DFT results

compound & system & method & remark & log10(k_des/s⁻¹) at 200 °C & log10(k_des/s⁻¹) at 300 °C & log10(k_des/s⁻¹) at 400 °C \\
\hline
CH3NH2 adsorbed on Al-terminated Ni2Al3(10-11) & - & detailed balance with unit sticking on RPBE//rev-vdW-DF2 & the same calculation in rev-vdW-DF2 missed its lab check on binding energies & 8.9 & 10.1 & 11.0 \\
HCHO on Al/Ru-terminated RuAl(110) & - & detailed balance with unit sticking on optB88-vdW//rev-vdW-DF2 & the same calculation in rev-vdW-DF2 missed its lab check on binding energies & 0.3 & 3.2 & 5.3 \\
MoOI3 adsorbed on Mo/Si-terminated tetragonal MoSi2(110) & - & detailed balance with unit sticking on r²SCAN+rVV10//rev-vdW-DF2 & the same calculation in rev-vdW-DF2 missed its lab check on binding energies & -38.9 & -28.7 & -21.6 \\
Al(CH3CH(CH2)CH3)2(iPr-amd) adsorbed on Al/Cu-terminated θ-CuAl2(101) & iPr-amd: N,N'-diisopropylacetamidinate & detailed balance with unit sticking on optB88-vdW//rev-vdW-DF2 & the same calculation in rev-vdW-DF2 missed its lab check on binding energies & 6.6 & 9.0 & 10.7 \\